Calculated properties

PBE0-D3(BJ)//ωB97X-D3(BJ) predicts that the pre-reaction complex of the gas-phase protolysis MoF₆ + (CH₃)₃CNH₂ → Mo((CH₃)₃CNH)F₅ + HF (in the singlet electronic state) (remark: not checked against measurements) has a 298 K enthalpy referenced to the isolated reactants of -59.8 kJ mol⁻¹.
r2SCAN+rVV10 gives the reaction 1/2 I2(g) → I(surface) on bare Al(110) following iodine adsorption, 2.2 × 10¹⁴ cm⁻² I added (A = 0.90 nm² per surface cell) (remark: this method missed its lab check) an integral reaction energy at this coverage, averaged from zero coverage of -1.77 eV and an average reaction energy from 1.1 per nm² to this coverage of -1.80 eV.
optB88-vdW//r2SCAN+rVV10 gives the reaction [C4H9S]* + Mo(PhEt)2 → [C4H9S]Mo(PhEt)* + PhEt (Mo(PhEt)2 = bis(ethylbenzene)molybdenum) at a full inhibitor layer of butanethiol (bound by BuSH → C4H9S* + ½ H2; 5.6 per nm²) on clean TiN(100) (slab cell with a surface area of 1.78 nm²) (remark: not checked against measurements; a structure isn't fully relaxed; from a constrained structure, not a true saddle; its electronic state is in doubt; the reference layer relaxed to a lower form) a transition-state level, with the zero of energy at the separated reactants of 5.49 eV.
RPBE//r2SCAN+rVV10 gives the etch reaction SnO2(s) + 4 HCOOH(g) → Sn(HCOO)4(g) + 2 H2O(g) of bulk SnO2 (space group P42/mnm) (remark: only r2SCAN+rVV10 has a lab check's verdict) an overall reaction energy, normalized per atom removed of -0.04 eV.
DD-r2SCAN predicts that lead at the silicon position in β-silicon nitride (most favourable atomic arrangement for each defect charge) (remark: not checked against measurements) has an Ω_rel at q = 0 of 14.4 Å^3, a slope of the defect formation energy versus biaxial strain in the (001) plane (tensile positive) for charge state 0 of -360 meV/%, a minimum ∂E_form/∂ε over orientations, uniaxial tension along [100] with lateral relaxation, charge state 0 of -128 meV/% and a strain derivative of the defect formation energy for uniaxial stress along [100] (tensile strain positive), charge state 0, maximum over defect orientations of -75 meV/%.
HSE06 hybrid DFT gives oxygen vacancy in amorphous gallium–zinc oxide (Ga:Zn atomic ratio 1:5) (150-atom cell, configuration 6) (remark: a learned potential made the glass; not checked against measurements; the RPA puts such levels lower in energy; corrected for the glass's own relaxation) a CTL (+2/0) depth from the CBM, most stable site at each charge of -0.06 eV.
CCSD(T)//ωB97X-D3(BJ) predicts that gaseous MeNO2 (name: nitromethane) has a first vertical ionization energy of 11.53 eV, an ionization energy (adiabatic) of 11.14 eV and an EA_adiab of 0.16 eV.
harmonic transition-state theory on r2SCAN+rVV10//rev-vdW-DF2 predicts that the reaction CH3CHCHC* → CH2CHCHC* + H* on Si-terminated TiSi(210) (axes b < c < a) (remark: the same calculation in rev-vdW-DF2 missed its lab check on barriers) has a log10(k_f/s⁻¹) at 200 °C of 2.7, a log10(k_f/s⁻¹) at 300 °C of 4.4, a log10(k_f/s⁻¹) at 400 °C of 5.6 and a log10 of the reverse reaction rate per site in s⁻¹ at unit coverages and 300 °C of 8.1.
rev-vdW-DF2//r2SCAN+rVV10 predicts that the reaction [C8H20NSi]* + HfCl4 → Cl* + [C8H20NSi]HfCl3* at a full inhibitor layer of butyl(dimethylamino)dimethylsilane (bound by SiMe2(nBu)(NMe2) → SiC8H20N* + ½ H2; 2.0 per nm²), less one molecule per cell, on clean (110) surface of tungsten (slab cell with a surface area of 1.48 nm²) (remark: not checked against measurements; from a constrained structure, not a true saddle) has a transition-state level, with the zero of energy at the separated reactants of 0.53 eV and an E_TS − E_IS, with the adsorbed state as initial state (IS) of 1.04 eV.
ωB97X-D3(BJ) predicts that the transition state of the gas-phase reaction Hf(CH3O)3Cp + Si(NH2)4 → Hf(CH3O)3(NH2) + Si(NH2)3(cyclo[CHCHCHCHCH]) (singlet path, step 1 of 2; second reactant: a molecular model of an amino group; surface modeled: silicon nitride) (remark: another of the model's groups binds in the highest saddle, which may lie too low) has an imag. freq. (abs. value) of 174 cm-1, a length of the additional Hf-N bond between the two reactants of 2.39 angstrom, a Mayer bond order (MBO) of the additional Hf–N bond linking the reactants of 0.39, a length of the additional C-Si bond between the two reactants of 2.66 angstrom, a Mayer bond order (MBO) of the additional C–Si bond linking the reactants of 0.21 and a net Hirshfeld charge on the first reactant moiety of -0.18 e.
ωB97X-D3(BJ) predicts that gaseous HfBr2⁺ (doublet, cation of: hafnium dibromide) has a zero-point vibrational energy of 0.043 eV.
r2SCAN ΔSCF on r2SCAN+rVV10 geometries predicts that a Ga atom (in C6H19GaN3; bonded to 3 N, and to O of the surface) of reacted Ga(NMe2)3 (turned into C6H19GaN3 (with H from the slab, on O)) on hydroxylated α-cristobalite SiO₂(101) (single silanols, 4.9 OH/nm²) (coverage 0.61 × 10¹⁴ cm⁻²) (remark: not checked against measurements; other products may be lower) has a core-level Ga 2p3/2 binding-energy shift (relative to Ga bonded to 3 N in gaseous Ga(NMe2)3) of 0.55 eV, an initial-state part of the Ga 2p3/2 shift (relative to Ga bonded to 3 N in gaseous Ga(NMe2)3) of 0.93 eV and a final-state (screening) part of the Ga 2p3/2 shift (relative to Ga bonded to 3 N in gaseous Ga(NMe2)3) of -0.38 eV.
ωB97M-V//ωB97X-D3(BJ) gives the gas-phase dissociative electron attachment e⁻ + ZnMeBr → ZnMe + Br⁻ (remark: not checked against measurements) a thermochemical reaction threshold ΔE(0 K) of 0.84 eV.
ωB97M-V without VV10//ωB97X-D3(BJ) gives gaseous Hf(SH)2 (name: bis(sulfanyl)hafnium) a molecular dipole moment of 1.46 D.
r2SCAN meta-GGA gives a free-standing 1.26 nm diameter [110] nanowire of MoSi2 (space group I4/mmm) (42 atoms per repeat, as Mo14Si28, 300 K, current along the wire) (remark: not checked against measurements; magnetic here, unlike the bulk, perhaps spuriously; functionals differ widely on its moments; its moments gain little, and may vanish with more k-points) a ballistic electrical conductance for a chemical potential shift of -0.2 eV of 2.63 G₀, a ballistic electrical conductance for a chemical potential shift of -0.1 eV of 3.15 G₀, a ballistic electrical conductance for a chemical potential shift of +0.1 eV of 2.78 G₀ and a ballistic electrical conductance for a chemical potential shift of +0.2 eV of 3.35 G₀.
DFT-LDA gives Ga-doped wurtzite Al₀.₇₅Sc₀.₂₅N with Ga on 8.33% of cation sites ((0001) film, in-plane biaxial strain +3%, a single quasi-random Al₃₂Sc₁₂Ga₄N₄₈ configuration) (remark: not checked against measurements) a static k value perpendicular to the c-axis at fixed strain of 10.05 and a κ_33 (static, fixed strain) of 15.24.